DFT results

Calculations on AgGa3As2S2 (P-4m2) (bands: hse06, direction: fastest, kelvin: 300, field: 100, length: 50) with ensemble Monte Carlo (on r²SCAN's valleys corrected by HSE06) yield a transient electron drift velocity averaged over the initial 50 nm at 100 kV/cm of 3.92 10⁷ cm/s and a μ_e along the field (Monte Carlo) of 2000 cm²/(V s).

With r²SCAN, we obtain for orthorhombic Fe1 Li1 O4 Pt1 (#74) a bulk modulus of 121 GPa.

With HSE06, we obtain for SmBiAl2Mo2O12 (P21) (temperature: 300) a κ_ph at room temperature along the most thermally conductive direction, from the BTE at the HSE06 level of 2.68 W/mK, a HSE06-BTE average κ_lat at room temperature with no isotope scattering of 2.34 W/mK, a fraction of the scattering of heat-carrying phonons arising from four-phonon (4ph) processes in an HSE06 Boltzmann transport calculation at room temperature of 12.1 %, a MFP below which phonons contribute 50% of κ_lat at room temperature (HSE06, BTE) of 11.1 nm, a phonon thermal conductivity along a at room temperature from the BTE with HSE06 force constants of 2.55 W/mK and a κ_lat along the b axis at room temperature from the phonon Boltzmann equation in HSE06 of 2.68 W/mK.

Calculations on tetragonal Au2 Ca1 Sn2 Ti1 (#122) (temperature: 300) with Boltzmann equation in r²SCAN yield an avg. lattice thermal conductivity (LTC) at room temperature with the r2SCAN meta-GGA of 4.73 W/mK, a 300 K lattice thermal conductivity (LTC) in the lowest-κ direction from r2SCAN Boltzmann transport calculations of 4.69 W/mK, a lattice thermal conductivity anisotropy ratio κ_max/κ_min at room temperature (BTE, r2SCAN) of 1.02, an average phonon linewidth-to-frequency ratio at room temperature from the Boltzmann transport equation with r2SCAN of 0.90 % and a coherence fraction κ_C/(κ_P + κ_C) at room temperature from r2SCAN BTE calculations of 3.00 %.

Calculations on rhombohedral In1 O3 Sc1 (#148) with HSE06 yield a calculated direct gap E_g^dir of 5.13 eV, a calculated band-gap energy (incl. SOC) of 4.92 eV, a mass density of 5.68 g cm⁻³ and an energy above the lowest-energy combination of other phases of 39 meV per atom.

With HSE06, we obtain for CsTaO3 (P21/c) a calculated direct gap E_g^dir of 5.85 eV, a calculated band-gap energy (incl. SOC) of 5.82 eV, a mass density of 6.23 g cm⁻³ and an energy above the lowest-energy combination of other phases of 4 meV per atom.

Calculations on tetragonal Hg1 Mg2 Te3 (#119) (temperature: 900, bands: hse06, carriers: holes, doping: 19) with AMSET without the carriers' screening of phonons (r²SCAN's bands fitted to HSE06's, with spin-orbit coupling) yield a Seebeck coefficient calculated with AMSET at 900 K and a hole concentration of 10¹⁹ cm⁻³ of 466 uV/K, a (S²σ)_max for hole doping (AMSET, T = 900 K) of 7.5 μW/(cm K²), a peak thermoelectric power factor (PF) for holes along the most favorable axis calculated with AMSET at 900 K of 10.7 μW/(cm K²), a p-type power factor anisotropy at 900 K (AMSET, best-axis peak over worst-axis value at the same doping) of 9.0 and a p-type zT_max at 900 K for an assumed κ_lat of 0.49.

Calculations on triclinic Au3 Ga4 Na1 S8 (#1) with r²SCANh, of the electrons alone, at long wavelengths yield a refractive index n of 2.287 and a birefringence Δn of 0.358.